orthorhombic Al₃AgCa (Cmcm)
functional: r2SCAN
plasma frequency ω_p: 5.03 eV
root-mean-square Fermi velocity: 7.73 ×10⁵ m/s
ρλ: 16.0 ×10⁻¹⁶ Ω m²
ω_p,min: 4.60 eV
largest principal plasma frequency: 5.30 eV
product of bulk resistivity and mean free path (ρ_0λ) along the optimal axis: 14.7 ×10⁻¹⁶ Ω m²